{"compound": "oxygen vacancy near the a-HfO2/a-InGaZn4O7 interface", "system": "0.9 Å into the amorphous InGaZn4O7 from interface 2, total charge +2, reaction: H in the O vacancy + H on a nearby anion → the vacancy + H2", "method": "DFT-r2SCAN", "remark": "one path at one site in one model; the H2 is bound to the site; an end point may not be fully relaxed; the end is hardly a minimum; the path dips below its start; not checked against measurements", "ΔE = E_final − E_initial [eV]": 2.15}